Simulation summary

N on O's site in amorphous In-Ga-Zn oxide (In:Ga:Zn = 1:1:2), at an O site originally bonded to Zn at 1.92 Å, Zn at 1.95 Å, In at 2.11 Å by DFT-HSE06 (remark: a learned potential made the glass; not checked against measurements, and a related check on crystals missed; one site in one model; includes a lasting rearrangement of the glass) → transition level (1+/1-) above Ev 2.01 eV
ZB indium(III) arsenide, Cu interstitial by r²SCAN+rVV10 with HSE06 band edges + a hydrogenic model with r²SCAN's band mass (remark: a lower state may be missing; spin-orbit coupling matters here, and is left out; less sure for a partly filled d or f shell; this method missed its lab check) → donor level (1+/0) above Ev 0.42 eV, donor level (1+/0) below Ec 0.00 eV